First-principles data

| Formula | Space group | Functional | Result |
|---|---|---|---|
| Sr8In2P | C2/m | r2SCAN meta-GGA | calculated band gap 0.00 eV |
| LaIrSn2 | Cmcm | r2SCAN meta-GGA | colour CIELAB (L*) 73; colour CIELAB (a*) 1; colour CIELAB (b*) 6; colour CIELAB (C*) 6 |
| Cs4RbBr5 | Immm | r2SCAN+rVV10 | electron effective mass 0.39 electron masses |
| monoclinic V2NpO6 | C2/m | HSE06 hybrid DFT | calculated least direct gap 2.51 eV |
| Zr2ON2 | I4/mmm | r2SCAN meta-GGA | nearest neighbours (Zr–O) 1.96 Å; nearest neighbours (Zr–N) 2.16 Å |
| rhombohedral MnK4Br6 | R-3c | r2SCAN+U+rVV10 | Curie Weiss temperature -3.0 K |
| orthorhombic KVO6HP | Pbca | r2SCAN meta-GGA | field gradient Vzz (P) -3.36 ×10²¹ V/m²; field gradient's asymmetry (P) 0.17 |
| trigonal TiYSbO6 | P312 | r2SCAN meta-GGA | elastic constant (C11) 305 GPa; elastic constant (C12) 142 GPa; elastic constant (C13) 107 GPa; elastic constant (C33) 191 GPa; elastic constant (C44) 81.5 GPa; elastic constant (C15) 24.1 GPa |